Simulation summary

[RPBE//rev-vdW-DF2] decomposition of surface-bound SiF2 to surface-bound SiF and fluorine adatom on Ir(211): activation barrier from the adsorbed reactant = 0.94 eV, energy of the transition state relative to the gas-phase reactant = -1.94 eV
[ωB97X-D3(BJ)] gaseous SiMe3(tBu)⁺, doublet, cation of: (tert-butyl)trimethylsilane: Hirshfeld charge on the Si atom = 0.49 e, Hirshfeld charge on each methyl ligand = 0.02 e, Hirshfeld charge on the tert-butyl ligand = 0.46 e, Hirshfeld spin population on the Si atom = 0.19, Hirshfeld spin population on each methyl ligand = 0.03, Hirshfeld spin population on the tert-butyl ligand = 0.71
[r2SCAN+rVV10 on rev-vdW-DF2 geometries] (0001) plane of low quartz (α-SiO2) with a silanol number of 9.7 OH/nm² (all geminal), ordered monolayer of the aminosilane C16H34F3NSi (O-H* + R-SiMe2(NMe2) → O-SiMe2R* + HNMe2, R = 12,12,12-trifluorododecyl), areal density 1.95 nm⁻², 2-molecule supercell (remark: this kind of calculation missed its lab check; such changes were mostly too negative): change in work function on coating (the step in the vacuum level, with no band bending) = -0.10 eV
[rev-vdW-DF2] CO adsorbed on Ru(10-15) with an O precoverage of 14.8 nm⁻², cell cross-section 1.35 nm^2 (remark: the search may have missed a lower arrangement of the layer): net Bader charge on the adsorbate = -0.01 e, work function change on adsorption = -0.22 eV, highest harmonic wavenumber of the adsorbate = 2035 cm-1
[ωB97M-V/SMD//B3LYP-D4] second intermediate along the pathway by which HF breaks the Si–Ge bond of Si(GeH3)(OH)2-GeH3 (a cluster representing SiGe) in water, 3 further explicit waters, etchant at 1 mol/L, associative path; at this point: with the bond broken and a new group on the center: intrinsic atomic orbital charge on the central Si = 1.61 e, intrinsic atomic orbital charge on the leaving Ge = -0.29 e, Si-F Wiberg bond order (new bond) = 0.61
[ωB97M-V//PBE0-D3(BJ)] gas-phase reaction Ga(NEt2) → Ga + NEt2 (remark: not checked against measurements): bond dissociation enthalpy at 298 K = 296.3 kJ/mol, Gibbs energy of reaction at 298 K and 1 bar = 256 kJ/mol, Gibbs energy of reaction at 500 K and 1 bar = 228 kJ/mol, Gibbs energy of reaction at 700 K and 1 bar = 200 kJ/mol
[r2SCAN ΔSCF on r2SCAN+rVV10 geometries] pristine W(110), O atom (in C6H5CoO; bonded to C, and to W of the surface) of the adsorbed product of the step CoCp(CO)2 → Co(C5H5)(CO)* + CO*, adsorbate coverage of 0.88 per nm² (remark: its lab check passed, but had no case like this; the product may have lower forms): core-level O 1s binding energy (from the Fermi level, calibrated to one measured line) = 530.66 eV
[r2SCAN+rVV10//rev-vdW-DF2] Al(CH3)2F* → Al(CH3)F* + CH3* on Al-terminated Al3Ta(110) (remark: this method puts whole depositions too far uphill): reaction energy (each species adsorbed separately) = 0.40 eV
[CCSD(T)//ωB97X-D3(BJ)] gas-phase dissociation SnH3(NMe2) → SnH2(NMe2) + H (remark: not checked against measurements): bond dissociation energy at 0 K = 3.02 eV
[LDA] tetragonal (P42/nmc) phase of Hf0.5Zr0.5O2 with cation-site Ga on 3.12% of cation sites and anion-site F on 1.56% of anion sites, zero stress, one Zr16Hf15GaO63F special quasirandom structure (SQS) (remark: the same calculation in r2SCAN+rVV10 missed its lab check): energy relative to the polar Pca21 phase = 27.0 meV per formula unit
[r²SCAN] oxygen interstitial (O_i) in amorphous In-Zn oxide with In:Zn = 5:1, charge -1, with O bonded to Zn at 2.02 Å, In at 2.31 Å, In at 2.32 Å, In at 2.41 Å (remark: a learned potential made the glass): Bader charge of that O = -1.15 e
[r2SCAN+rVV10] β-Si3N4(0001) with 6.0 Cl and 6.0 NH per nm², (dimethylamino)trimethylsilane adsorbed, 1.50 nm² cell: change in the cell's dipole moment on adsorption (positive if its positive end points outward) = 0.07 e Å, zero-point correction to the adsorption energy = 0.01 eV, harmonic entropy of adsorption (250 °C, 1 bar) = -159 J/(mol K)
[harmonic transition-state theory on rev-vdW-DF2] AlH(CH3)Cl* → AlHCl* + CH3* on Al/Ir-terminated IrAl(110) (remark: this method missed its lab check on barriers; a bond is so stretched that an adsorbate may be little more than its pieces): log10 of the forward rate constant in s⁻¹ (200 °C) = 4.1, log10 of the forward rate constant in s⁻¹ (300 °C) = 5.5, log10 of the forward rate constant in s⁻¹ (400 °C) = 6.5, log10 of the backward rate constant in s⁻¹ (300 °C, per site at unit coverages) = 5.6
[transition-state theory with Eckart tunneling on PBE0-D3(BJ)//ωB97X-D3(BJ)] bimolecular oxidative-addition reaction between Rh(CH2CHCH2)(CO)2(g) and HI(g) producing RhH(CH2CHCH2)I(CO)2(g) (remark: the same calculation in ωB97M-V missed its lab check on rates; part of the path wasn't followed, so the barrier may be higher; overstated, as the saddle lies below the reactants; may be far slower at low pressure): log10 of the rate constant in cm³ molecule⁻¹ s⁻¹ (100 °C, high-pressure limit) = -12.7, log10 of the rate constant in cm³ molecule⁻¹ s⁻¹ (200 °C, high-pressure limit) = -12.9, log10 of the rate constant in cm³ molecule⁻¹ s⁻¹ (300 °C, high-pressure limit) = -13.0, log10 of the rate constant in cm³ molecule⁻¹ s⁻¹ (400 °C, high-pressure limit) = -13.1
[CCSD(T)//ωB97X-D3(BJ)] gas-phase dissociative electron attachment e⁻ + ZnH(OiPr) → Zn(OiPr)⁻ + H (remark: not checked against measurements): thermochemical threshold energy at 0 K = 1.72 eV
[r2SCAN+rVV10] bare Cu(111) surface, band of the bend of CH bonded to two C (mixed with the C-C stretch of CH bonded to two C; bend of CH bonded to two C and Cu; the 4th highest in wavenumber of 8 such; one mode per cell) at the reacting site after the step aniline → NHPh* + H* (aniline dissociates at a bond to H), supercell cross-section 0.9 nm² (remark: such values missed their lab check in r2SCAN+rVV10; the product may have lower forms): harmonic wavenumber = 1075 cm-1
[HSE06 on r2SCAN geometries] amorphous In-Ga-Zn oxide (In:Ga:Zn = 5:1:3), O atom (bonded to 2 In and 2 Zn; 3.45 Å from the defect) at interstitial H (charge -1; as H on metal; nearest metals Zn at 1.7 Å, In at 1.8 Å, Zn at 2.6 Å, Zn at 3.1 Å and Ga at 3.2 Å) (remark: such values missed their lab check; a learned potential made the glass; usually not the lowest form at this charge): quadrupole coupling C_Q of ¹⁷O = 3.33 MHz
[PBE0-D3(BJ)] gaseous AlMe2Cl(OMe2): Al-C distance (centre to ligand) = 1.958 Å, Al-Cl distance (centre to ligand) = 2.166 Å, Al-O distance (centre to ligand) = 1.978 Å, intrinsic atomic orbital charge on the central Al = 1.07 e, Bader charge on the central Al = 2.38 e
[r2SCAN with spin–orbit coupling + Boltzmann transport with a constant mean free path] A15 Nb3Rh, r²SCAN geometry (remark: not checked against measurements): transverse orbital magnetoresistance Δρ/ρ (averaged over three axes, with field times mean free path at 100 T nm) = 1.5 %, transverse orbital magnetoresistance Δρ/ρ (averaged over three axes, with field times mean free path at 1000 T nm) = 28 %, longitudinal orbital magnetoresistance Δρ/ρ (averaged over three axes, with field times mean free path at 100 T nm) = 0.76 %, longitudinal orbital magnetoresistance Δρ/ρ (averaged over three axes, with field times mean free path at 1000 T nm) = 7.3 %
[HSE06//r2SCAN+rVV10] initially bare Si0.5Ge0.5(100), with buckled dimers (p(2×2)), after adsorbing 4.9 HF per nm², 1.23 nm² cell (remark: a rebuilt layer, which a real surface needn't reach; one random arrangement of the alloy; r2SCAN+rVV10 missed its lab check on level shifts): shift of the vacuum level from the unmodified surface (against the potential deep in the slab) = 0.51 eV
[rev-vdW-DF2] BF adsorbed on Pt(111): net Bader charge on the adsorbate = 0.44 e, work function change on adsorption (one adsorbate per 1.29 nm²) = 0.10 eV, highest harmonic wavenumber of the adsorbate = 1282 cm-1
[ωB97M-V/SMD//B3LYP-D4] the aqueous cleavage of the Si-N bond of Si(NH2)3-NH2 (a cluster model of silicon nitride) by water (helped by acetic acid), 3 further explicit waters, etchant at 1 mol/L, associative path (remark: this method missed its lab check): electronic energy of the third transition state relative to the separated reactants (H transfer) = -73.0 kJ/mol, electronic energy of the fourth intermediate relative to the separated reactants (adduct) = -134.5 kJ/mol, electronic energy of the fifth intermediate relative to the separated reactants (adduct) = -141.0 kJ/mol, electronic energy of the fourth transition state relative to the separated reactants (Si-N breaks) = -87.3 kJ/mol, electronic energy of the product complex relative to the separated reactants = -175.4 kJ/mol
[LC-ωPBE-D3(BJ)/SMD//B3LYP-D4] aqueous-phase hydrolysis of the Sn-O linkage by water in the Sn(OH)3-OSn(OH)3 cluster representing SnO2, no further explicit waters, etchant at 1 mol/L, hydrolysis (remark: this method missed its lab check; includes the metal's uptake of water; the metal may hold too few waters; forms with a further bridge, which can be much lower, were left out): Gibbs energy of the reactant complex relative to the separated reactants (25 °C) = -10.9 kJ/mol, Gibbs energy of the transition state relative to the separated reactants (Sn-O breaks, 25 °C) = 26.4 kJ/mol, Gibbs energy of the product complex relative to the separated reactants (25 °C) = 20.2 kJ/mol
[HSE06 on r2SCAN geometries] a-Ga-Zn-O (cation ratio Ga:Zn = 1:1), Zn atom (with a share of the trapped electrons; neighbours O at 1.99, 2.00 and 2.08 Å; nearest metal Ga at 2.39 Å; 1.59 Å from the defect) at an O vacancy (charge 0; the missing O was bonded to 1 Ga and 2 Zn; nearest metals Ga at 1.4 Å, Zn at 1.6 Å, Zn at 2.2 Å, Ga at 3.1 Å and Ga at 3.5 Å) (remark: such values missed their lab check; a learned potential made the glass): quadrupole coupling C_Q of ⁶⁷Zn = 19.1 MHz, field-gradient asymmetry η = 0.68
[HSE06 on r2SCAN geometries] amorphous In-Ga-Zn-O (In:Ga:Zn = 1:1:2), Zn atom (bonded to 4 O; 3.17 Å from the defect) at interstitial H (charge -1; as H on metal; nearest metals Ga at 1.6 Å, Zn at 1.9 Å, Zn at 2.3 Å, In at 3.0 Å and Zn at 3.2 Å) (remark: such values missed their lab check; a learned potential made the glass; usually not the lowest form at this charge; includes a lasting rearrangement of the glass): quadrupole coupling C_Q of ⁶⁷Zn = 21.9 MHz
[PBEsol (partly with r2SCAN force constants) + T-matrix and Boltzmann transport] sapphire (aluminum oxide), Pb on the Al site (Pb_Al), defect charge +1, concentration 1e20 cm⁻³, carrier-phonon scattering not included (remark: the same calculation in r2SCAN missed its lab check on dopants that give free carriers): mean phonon-defect scattering rate from the mass change alone (2 THz) = 7.4 ns⁻¹, mean phonon-defect scattering rate from the mass change alone (3 THz) = 180 ns⁻¹, mean phonon-defect scattering rate from the mass change alone (4 THz) = 410 ns⁻¹, mean phonon-defect scattering rate from the mass change alone (6 THz) = 70 ns⁻¹, mean phonon-defect scattering rate from the mass change alone (8 THz) = 65 ns⁻¹, mean phonon-defect scattering rate from the mass change alone (12 THz) = 39 ns⁻¹
[r2SCAN+rVV10 + harmonic transition-state theory on rescaled rev-vdW-DF2 geometries and vibrations] outward nitrogen transport at the (100)-oriented rhodium surface, 1.7 N/nm², subsurface (≤ 2.15 Å deep) → surface, most stable site of each: log10 of the rate constant in s⁻¹ (200 °C) = 12.2, log10 of the rate constant in s⁻¹ (300 °C) = 12.3, log10 of the rate constant in s⁻¹ (400 °C) = 12.5
[BEEF-vdW on rescaled rev-vdW-DF2 geometries] NbSi2(10-12) slab with one N atom substituted at the Nb site 1.2 Å below its Si-terminated surface, relaxed N position: off-site (remark: the same calculation in rev-vdW-DF2 missed its lab check on pure metals): substitution energy (N taken from gaseous NH3 minus 3/2 H2, Nb returned to solid Nb) = 3.32 eV, segregation energy (from the like site 4.1 Å deep, negative if this site is favored) = -1.96 eV
[PBEsol ΔSCF on r2SCAN+rVV10 geometries] NiSi(010) (clean surface, Pnma indexing, b = shortest axis), F atom (bonded to C) of intact adsorbed CF, adsorbate coverage of 0.89 per nm² (remark: not checked against measurements; the thin slab distorts; the surface is metastable, as it has a lower form; a bond of the surface opens): core-level F 1s binding-energy shift (relative to F bonded to H in gaseous HF, after adding the adsorbate-free surface's work function) = -4.46 eV
[PBEsol ΔSCF on r2SCAN geometries] monoclinic HfO2(010) between Mo(110) electrodes with 5.6 more O per nm², O atom (bonded to 1 Hf at 2.08 Å and 3 Mo at 2.11 to 2.34 Å; 1.4 Å outside the electrode's outer plane) in a stack (remark: atoms' shifts narrowly missed their lab check; one small model of the interface; the shift's zero is unsure by a few tenths of an eV): core-level O 1s binding-energy shift (relative to the mean line 3 to 5.5 Å from the metal in the monoclinic HfO2(010)) = -0.06 eV, initial-state part of the O 1s shift (relative to the mean line 3 to 5.5 Å from the metal in the monoclinic HfO2(010)) = 0.72 eV, final-state (screening) part of the O 1s shift (relative to the mean line 3 to 5.5 Å from the metal in the monoclinic HfO2(010)) = -0.78 eV
[LAK on r2SCAN geometries] amorphous In-Ga-Zn-O (In:Ga:Zn = 2:1:1), O atom (bonded to 3 In and 1 Zn; 3.67 Å from the defect) at interstitial H (charge +1; as a hydroxyl; nearest metals Zn at 2.4 Å, Ga at 2.5 Å, In at 2.6 Å, In at 2.7 Å and In at 2.7 Å) (remark: such values missed their lab check; a learned potential made the glass): quadrupole coupling C_Q of ¹⁷O = 2.16 MHz
[r²SCAN] titanium (Ti) (space group #194), P substituting for Ti at the I2 intrinsic stacking fault on (0001): distance from P to its nearest atom (on the site nearest the fault plane) = 2.782 Å, distance from P to its nearest atom (far from the fault) = 2.777 Å, relaxation volume (far from the fault) = -10.0 Å³